Simulation summary

formula; symmetry; system; method; remark; result
substitutional N on the O site in amorphous Ga-Zn-O (Ga:Zn = 1:1); -; where the host O had one 1.89 Å bond to Ga and three bonds to Zn of 1.94, 1.97 and 2.05 Å; HISS; "a learned potential made the glass; not checked against measurements, and a related check on crystals missed; a single hole may be bound too weakly; one site in one model"; effective correlation energy U -0.08 eV
4H-SiC; P63mc; interstitial H, 4H polytype, charge +1, no free-carrier scattering, 1e20 defects/cm³, averaged over directions; HSE06 (partly with r2SCAN force constants) + T-matrix and Boltzmann transport; "the same calculation in r2SCAN missed its lab check on dopants that give free carriers; the defect's scattering is probably a little low; rough, as an atom is too loosely held to be harmonic"; "lattice thermal conductivity κL at 200 K 401 W/(m·K); lattice thermal conductivity κL at 400 K 175 W/(m·K); lattice thermal conductivity κL at 600 K 116 W/(m·K)"
tetragonal Ni2ScSi2; I4/mmm; -; RPBE + Boltzmann transport; the same calculation in r2SCAN missed its lab check; "ρph along the a axis at 295 K 21.7 micro-ohm cm; ρc(295 K), phonon-limited 11.2 micro-ohm cm; average electrical resistivity over crystal directions at 295 K, phonon scattering only 16.5 micro-ohm cm"
InGaZnO4 (amorphous, quench rate = 270 K/ps); -; O atom (bonded to 1 In and 2 Ga at 1.82 to 2.09 Å), defect-free, melt-quenched sample 1; HSE06 on r2SCAN geometries; "such values missed their lab check; a learned potential made the glass"; oxygen-17 quadrupolar coupling C_Q 4.96 MHz
SiO2(101) (α-cristobalite, single SiOH: 4.9 nm⁻²); -; "Br atom (bonded to B; accepting an H bond from O; one of 3 alike) of intact adsorbed BBr3, adsorption density 0.61 nm⁻²"; PBEsol ΔSCF on r2SCAN+rVV10 geometries; its lab check passed, but had no case like this; Br 3d5/2 XPS peak position on a binding-energy scale zeroed at the adsorbate-free surface's vacuum level and calibrated with one measured line 75.05 eV
Ge; Fd-3m; interstitial Li at the extrinsic stacking fault on (111), charge +1; r2SCAN (VASP); not checked against measurements; segregation energy E_seg for the most favourable site at or adjacent to the fault (negative for binding) -0.094 eV
clean monoclinic HfO2(-111) surface; -; "surface Hf atom (bonded to 6 O, and to F of the adsorbate; 1.3 Å below the adsorbate-free surface's top heavy atom) beside reacted HF (split into F (on Hf) and H (on O)), adsorption density 0.76 nm⁻²"; r2SCAN on r2SCAN+rVV10 geometries; other products may be lower; "ground-state partial charge on Hf from Bader analysis 2.67 e; Bader charge of Hf with the core hole (hole charge included) 2.83 e"
Zr→Ni substitution (Zr in place of Ni) at the Σ3 (112)[1-10] symmetric tilt GB in CsCl-structure NiAl; -; ground-state solute position, one solute per 0.80 nm² of boundary; r2SCAN meta-GGA; -; "distance between the zirconium solute and its closest aluminum neighbor 2.58 Å; distance between the zirconium solute and its closest nickel neighbor 2.74 Å; q_Bader of the Zr solute 0.86 e; V_Vor(Zr solute) 14.0 Å3"
P21/c-phase HfO2 with 6.25% of cation sites La, 3.12% of cation sites Ce and 1.56% of O sites vacant to compensate charge; -; fully relaxed, single Hf29La2CeO63 SQS; r2SCAN+rVV10; -; "Q_Bader(La), mean 2.14 e; Q_Bader(Hf), mean 2.72 e; Q_Bader(Ce), mean 2.39 e; Q_Bader(O), mean -1.36 e"
bare Cu(111); -; "reaction PhCOOH → C7H5O2* + H* (by C-H scission; PhCOOH = benzoic acid), 0.88 nm² cell"; r2SCAN+rVV10; not checked against measurements; adsorbed-product state energy with respect to the isolated reactants -0.17 eV
aqueous [Sn(HO2)(OH)4(H2O)]⁻; -; "octahedral, singlet, ligand bound by 1 O, protonated at O; ligand, in any protonation state: peroxide"; B3LYP-D4/C-PCM with 12 explicit outer waters; -; "mean Sn–O_ligand bond distance 2.149 Å; mean Sn–OH bond distance 2.065 Å; Sn–water bond distance (avg.) 2.200 Å; count of donated hydrogen bonds to outer-sphere water 6; number of H-bonds accepted by the solute from the outer waters 10"
bare Ru(0001); -; "tetrakis(tert-butoxo)hafnium adsorbed on a full inhibitor layer of bis(dimethylamino)dimethylsilane (bound by SiMe2(NMe2)2 → SiC6H17N2* + ½ H2; 1.9 per nm²), 1.57 nm² cell"; r2SCAN+rVV10; not checked against measurements; adsorption energy of the intact molecule, negative when bound -0.94 eV
HN(CH3)2* → CH3NHCH2* + H* on Mo(110); -; -; rev-vdW-DF2; -; "C-H bond length in the transition state (breaking bond) 1.51 Å; ν_imag of the transition state (magnitude, slab frozen) 1048 cm^-1; total net Bader charge of the adsorbed species in the TS geometry -0.33 e; ZPE(TS) − ZPE(reactant state) -0.17 eV"
diamond cubic Si; Fd-3m; Fe at an interstitial site (Fe_i), neutral defect with 2 unpaired electrons, concentration 1 × 10²⁰ cm⁻³; PBEsol (partly with r2SCAN force constants) + T-matrix and Boltzmann transport; "the same calculation in r2SCAN missed its lab check; leaves out scattering by the defect's spin or reorientation; from a small supercell, whose images affect the defect strongly"; "lattice thermal conductivity κL at 200 K 118 W/(m·K); lattice thermal conductivity κL at 400 K 58.9 W/(m·K); lattice thermal conductivity κL at 600 K 39.9 W/(m·K)"
amorphous carbon-doped silicon oxide (SiCOH) with a methyl/Si molar ratio of two thirds (represented by Si27C18O45H54); -; one NH3 molecule, TS structure, migration bottleneck in one model cell, d(center–nearest atom) = 2.18 Å in the pristine glass, shortest contact r(H···H) = 2.12 Å; r2SCAN+rVV10; the glass is a bond-switching model; "q_Bader(molecule) 0.00 e; longest intramolecular bond length 1.019 Å; largest atomic displacement u_max (glass atoms only) 0.84 Å; energy cost of deforming the glass 0.11 eV"
the gas-phase dissociative ionization e⁻ + InMe → In + CH3⁺ + 2 e⁻; -; -; B2GP-PLYP-D3(BJ)//ωB97X-D3(BJ); not checked against measurements; thermochemical onset at 0 K 11.95 eV
SiO2 on Si(001) (model 2); -; "Si dangling bond (backed by three O) (charge +1; 1.5 Å into the amorphous SiO2 from the interface; nearest its centre are Si at 0.0 Å, O at 1.6 Å and O at 1.6 Å) in a stack"; PBEsol on HSE06 geometries; "atoms' shifts narrowly missed their lab check; one small model of the interface"; "change in initial-state Si 2p binding energy caused by the defect at one atom 0.0 Å from its centre 1.85 eV; initial-state contribution to the defect-induced O 1s binding-energy shift ΔEB of an individual atom 1.6 Å from the defect center (algebraically lower of 2 distinct shifts at that distance) 0.97 eV; defect-induced O 1s BE shift without final-state effects (mean of 2 atoms 1.6 Å from the defect center, higher signed value of the 2 site types there) 1.12 eV; change in initial-state O 1s binding energy caused by the defect at one atom 1.8 Å from its centre 2.51 eV; change in initial-state Si 2p binding energy caused by the defect at one atom 2.5 Å from its centre 1.34 eV; change in initial-state Si 2p binding energy caused by the defect at one atom 2.8 Å from its centre 0.75 eV"
cluster of 5 Al atoms on TiN(111) where the next N layer is replaced in full by O; -; no chemical reaction with the support; r2SCAN+rVV10; "this method missed its lab check; a larger cell may hold a lower, longer shape; an idealized termination; the flat form isn't level"; energy of the heaped or upright form less the flat-lying form -0.32 eV
gas-phase reaction Rh(hfac)(C2H4)2 + NH3 → Rh(NH2)(C2H4)2 + Hhfac; -; hfac: hexafluoroacetylacetonato; r2SCAN-D4//PBE0-D3(BJ); not checked against measurements; heat of reaction at 298 K (ΔH, negative if exothermic) 187.0 kJ mol⁻¹
•Ga≡N3 defect near the interface of SiO2 on polar-face Al0.25Ga0.75N; -; in Al0.25Ga0.75N, 0.5 Å from the metal-polar Al0.25Ga0.75N(0001)/SiO2 interface (no. 1); HSE06 hybrid DFT; "one site in one model; this method failed its lab check on Si and SiC"; "vertical trap level above EV of Al0.25Ga0.75N, charge state 0 → -1 4.27 eV; lattice relaxation energy following the vertical 0 → -1 transition 0.60 eV; vertical trap level above EV of Al0.25Ga0.75N, charge state -1 → 0 2.59 eV; lattice relaxation energy following the vertical -1 → 0 transition 1.08 eV; offset ΔQ of the potential energy minima in the configuration coordinate diagram, 0/-1 3.6 amu^½ Å"
aqueous cleavage of the Si-N bond of SiCl(OH)2-NHSiH3 (a cluster model of nitride with leftover Cl) by acid hydrolysis with H3O⁺; -; 3 additional explicit H₂O, etchant at 1 mol L⁻¹, associative reaction path; ωB97M-V/SMD//B3LYP-D4; this method missed its lab check; ΔG of the product complex vs. separated reactants (25 °C) -26.0 kJ mol⁻¹
Ca-doped antipolar orthorhombic Pbca Hf0.5Zr0.5O2 with 3.12% Ca on the cation sites and 1.56% charge-compensating O vacancies on the O sites; -; -1% biaxial strain relative to the polar phase's (111) plane, lowest-energy orientation for this phase, one Zr16Hf15CaO63 SQS cell; r2SCAN meta-GGA; not checked against measurements; energy relative to the polar o-phase (Pca2_1) film -14.8 meV per formula unit
isolated system of one neutral aluminum atom and one neutral niobium atom; -; vs. Ecm, classical scattering on the repulsive part of V(r), lowest state found; scalar-relativistic ωB97M-V; not checked against measurements; "σm at 100 eV 3.77 Å²; σm at 300 eV 2.18 Å²; σm at 1000 eV 1.04 Å²; σm at 3000 eV 0.494 Å²"
CCCHCHCC on a C54 TiSi2(131) surface terminated by both Si and Ti atoms (indexed with a < b < c); -; -; r2SCAN+rVV10//rev-vdW-DF2; the same calculation in rev-vdW-DF2 missed its lab check; E_form using CH4 gas and H2 gas as references 8.06 eV